crystal & space group & case & method & E_surf [J m⁻²] \\
\hline
Zr2(BO4)(PO4) & I-4 & (110) surface plane & r2SCAN & 0.85 \\